- Cl substituting for Ir at the coincidence interface of IrAl(110) with O-terminated α-quartz SiO2(0001), one solute atom per 1.27 nm², matched at 10:6 surface cells, rotated by 0°, SiO2 strained by 1.4% and -0.6%: DFT-r2SCAN (remark: not checked against measurements; an idealized interface, with no sites tried inside the SiO2; the partner has distorted; the host has moments that may be an artifact; the fracture surfaces are metastable; a lower, rearranged form isn't counted; the conductor would break within itself first; the bare oxygen-rich face may have a lower form) E_seg,FS (substitutional site in bulk IrAl, solute on the IrAl fracture surface, negative if favourable) -7.58 eV